Al$_3$AuLa (I4mm, #107) by DFT (PBE) => density of states within about 0.2 eV of the Fermi level 0.258 states/eV per atom
CoFe, (110)-cut slab, about 10 Å thick, with Ti for the outermost Co by DFT (PBEsol) (remark: doubtful) => density of states within about 0.2 eV of the Fermi level 1.086 states/eV per atom, spin polarisation near the Fermi level -40.31 %, largest spin moment on one atom 2.643 μB
hcp zinc by DFT (PBE) => density of states within about 0.2 eV of the Fermi level 0.181 states/eV per atom, mean Fermi velocity 14.62 10⁵ m/s
scandium oxide, (0001)-cut slab, about 7 Å thick, with S for the outermost O by DFT (PBE) => density of states within about 0.2 eV of the Fermi level 0.220 states/eV per atom
1T-titanium diselenide, nanosheet, 4 layers by PBE+D3(BJ) => density of states within about 0.2 eV of the Fermi level 0.303 states/eV per atom
dimolybdenum nitride (R$\bar{3}$m, #166), (11$\bar{2}$0) slab, 4.4 Å film by DFT (PBE) => density of states within about 0.2 eV of the Fermi level 0.806 states/eV per atom
Li2AgPd (Fm-3m), (110) surface, 8.4 Å film by vdW-DF-cx (remark: doubtful) => density of states within about 0.2 eV of the Fermi level 0.207 states/eV per atom
Al$_2$NiRu, (110)-cut slab, about 10 Å thick, with Si for the outermost Al by r2SCAN meta-GGA => density of states within about 0.2 eV of the Fermi level 0.286 states/eV per atom
Hf2MnCo (P4/mmm) by LDA (VWN) => density of states within about 0.2 eV of the Fermi level 0.574 states/eV per atom, mean Fermi velocity 2.741 10⁵ m/s
antimony, (10$\bar{1}$1)-cut slab, about 11 Å thick by RPBE (remark: doubtful: a label or description may not fit the structure that was computed) => density of states within about 0.2 eV of the Fermi level 0.132 states/eV per atom
MnP-type platinum silicide, (100) slab, 14.0 Å film by DFT (PBE) => density of states within about 0.2 eV of the Fermi level 0.302 states/eV per atom
AuCoSb$_4$ (P2/m, #10) by DFT (PBEsol) => density of states within about 0.2 eV of the Fermi level 0.418 states/eV per atom, shear modulus (Hill average) 42.73 GPa, Young's modulus (Hill average) 111.8 GPa